| Formula | Space group | Case | Theory | Remark | Result |
|---|---|---|---|---|---|
| SiHCl₂ adsorbed on silicon-terminated RhSi(011) with the MnP structure (lattice axes b < a < c) and a precoverage of 8.8 Cl per nm² | - | A = 1.58 nm² | optB88-vdW//rev-vdW-DF2 | the same calculation in rev-vdW-DF2 missed its lab check on clean surfaces; the layer rearranges into a higher form than its reference, and a lower one may exist; an adsorbed state may be short-lived | E_f [HCl(g)/SiH₄(g)/H₂(g) reference] -1.87 eV; E_ads − E_ads(clean surface), positive if weaker 1.15 eV |
| β-Si₃N₄(0001) bearing 6.0 NH₂ groups and 6.0 NH groups per nm² | - | reaction N-H* + Cu(hfac)2 → N-Cu(hfac)* + Hhfac (first ligand exchange), surface supercell of 1.50 nm² | RPBE//r²SCAN+rVV10 | not checked against measurements | energy of adsorption before reaction, with negative values for bound states 0.34 eV; reaction energy after desorption of the gaseous product, relative to the separated reactants 0.89 eV; energy of reaction from isolated reactants to isolated products, at the best site identified 0.67 eV; E(adsorbed products) − E(separated reactants), before desorption 1.24 eV; ΔE_des of the gaseous product -0.35 eV |
| 4H-SiC | P6₃mc, hexagonal | complex formed by a F interstitial and Si-site Mg (Fᵢ–Mg_Si), 4H polytype, charge 0, spin 1/2, on the quasi-cubic site of Si, about Cs symmetry, nucleus: C with 3 Si at 1.81 to 1.83 Å and 1 Mg at 2.02 Å, 3.61 Å from the atom with the most spin, mean of 2 alike | HSE | - | smallest-magnitude principal value of the ¹³C hyperfine tensor -0.56 MHz; ¹³C hyperfine tensor eigenvalue with the second-largest absolute value -0.61 MHz; ¹³C hyperfine principal value Azz (largest in magnitude) 11.0 MHz; core spin-polarisation contribution to the ¹³C Fermi contact term -4.18 MHz |
| gas-phase dissociation Ti(NMe2)3(OSiH3)⁺ → Ti(NMe2)3 + SiH3O⁺ (rearranged) | - | - | ωB97M-V//ωB97X-D3(BJ) | not checked against measurements | dissociation energy D_0 4.31 eV |